Simulation summary

the reaction Cu(iPr-amd)* → Cu(CH3CH(CH2)NC(CH3)NCH(CH3)CH3)* + H* on Al-terminated θ-CuAl2(001) precovered with 2.7 CH3CH(CH2)CH3 per nm², 1.83 nm² cell, iPr-amd: N,N'-diisopropylacetamidinate by optB88-vdW//rev-vdW-DF2 (remark: the same calculation in rev-vdW-DF2 missed its lab check on clean surfaces' barriers; the surface itself rearranges; the layer rearranges into a lower form than its reference; counts from the reactant's rearranged layer; the search may have missed a lower arrangement of the layer) => barrier height from the adsorbed reactant to the transition state 1.90 eV
amorphous SiO$_{2}$ with a surface OH density of 4.1 nm⁻², band of the bend of OH bonded to Si (the highest in wavenumber of 3 such; one mode per cell), 1.5 nm² cell by rev-vdW-DF2 (remark: such values missed their lab check in r2SCAN+rVV10; one small patch, and a learned potential made the glass) => wave number (harmonic) 1143 cm⁻¹
hydroxylated α-Al$_{2}$O$_{3}$(0001) with a bridging OH density of 15.3 nm⁻², band of the O-H stretch of weakly hydrogen-bonded OH bonded to two Al (the 3rd highest in wavenumber of 3 such; one mode per cell) at the reacting site after the step Ru(dmbd)(CO)3 → Ru(dmbd)(CO)2* + CO (dmbd = 2,3-dimethylbutadiene), 1.4 nm² cell by rev-vdW-DF2 (remark: not checked against measurements; the product may have lower forms) => IR band intensity per simulation cell (electric field along the surface normal) 160 km/mol
amorphous In-Ga-Zn oxide (In:Ga:Zn = 1:2:1), In atom (bonded to 5 O; to 6 O without the defect; 2.35 Å from the defect) at an O vacancy (charge +2; the missing O was bonded to 2 In, 1 Ga and 1 Zn; nearest metals In at 2.3 Å, In at 2.5 Å, Ga at 2.5 Å, Zn at 2.5 Å and In at 3.3 Å) by HSE06 on r2SCAN geometries (remark: such values missed their lab check, which had only other elements; a learned potential made the glass) => ¹¹⁵In C_Q 325 MHz